DFT-HSE06 run on MnBa₂TeSe₂ (space group #62) finished: calculated direct gap Eg^dir = 2.21 eV, calculated band gap including spin-orbit coupling = 2.14 eV
DFT-HSE06 run on ScMnCe₂S₆ (space group #146) finished: calculated direct gap Eg^dir = 1.38 eV
DFT-HSE06 run on Ho₂BaS₄ (space group #62) (remark: 4f levels left out) finished: calculated direct gap Eg^dir = 2.58 eV
DFT-HSE06 run on C14H7F4NO (space group P-1) finished: calculated direct gap Eg^dir = 2.80 eV, calculated band gap including spin-orbit coupling = 2.80 eV
r2SCAN+U run on Cu₂MgMn₄P₆O₂₄ (space group #1) finished: calculated direct gap Eg^dir = 1.17 eV
DFT-HSE06 run on CoV4S8 (space group P63/mmc) finished: calculated direct gap Eg^dir = 0.80 eV
DFT-HSE06 run on MgZnRhO4 (space group Imma) finished: calculated direct gap Eg^dir = 1.89 eV
r2SCAN+rVV10 run on PrK₂I₅ (space group #62) (remark: 4f levels left out) finished: calculated direct gap Eg^dir = 3.38 eV, calculated band gap including spin-orbit coupling = 2.99 eV, calculated direct band gap with SOC = 3.07 eV
DFT-HSE06 run on ZrNp₂Tl₃S₆ (space group #12) finished: calculated direct gap Eg^dir = 0.37 eV
DFT-HSE06 run on PuMoN3 (space group P21/m) finished: calculated direct gap Eg^dir = 0.92 eV
r2SCAN+rVV10 run on YCsTeSe (space group #160) finished: calculated direct gap Eg^dir = 2.13 eV, calculated band gap including spin-orbit coupling = 1.56 eV
r2SCAN+rVV10 run on Y₅C₂I₉ (space group #14) finished: calculated direct gap Eg^dir = 0.72 eV, calculated band gap including spin-orbit coupling = 0.72 eV
DFT-HSE06 run on C12H9MnO3S (space group P21/m) finished: calculated direct gap Eg^dir = 2.68 eV, calculated band gap including spin-orbit coupling = 2.68 eV
DFT-HSE06 run on MgAgRbS₂ (space group #67) finished: calculated direct gap Eg^dir = 3.20 eV, calculated band gap including spin-orbit coupling = 3.18 eV
GW (G0W0 from r2SCAN) run on Fe₃Ca₂O₈ (space group #2) finished: calculated direct gap Eg^dir = 2.12 eV, calculated band gap including spin-orbit coupling = 2.00 eV, renormalisation factor Z at the valence-band maximum = 0.67, Z_CBM = 0.66
DFT-r2SCAN run on EuLi₂SiO₄ (space group #121) finished: calculated direct gap Eg^dir = 1.15 eV